DFT results

Compound & Space group & Case & Theory & Distance between the Si-Si neighbours that the load stretches most (at 12.5% tensile strain) [Å] & Distance between the Si-Si neighbours that the load stretches most (at 15% tensile strain) [Å] & Distance between the Si-Si neighbours that the load stretches most (at 17.5% tensile strain) [Å] & Distance between the Si-Si neighbours that the load stretches most (at 20% tensile strain) [Å] & Distance between the Si-Si neighbours that the load stretches most (at 22.5% tensile strain) [Å] & Distance between the Si-Si neighbours that the load stretches most (at 25% tensile strain) [Å] \\
\hline
cubic elemental silicon & Fd-3m & uniaxial tension along [100] superimposed on a constant hydrostatic pressure of 4 GPa, other stress components relaxed, stress and strain relative to the hydrostatic state & DFT-r2SCAN & 2.384 & 2.399 & 2.415 & 2.432 & 2.449 & 2.460 \\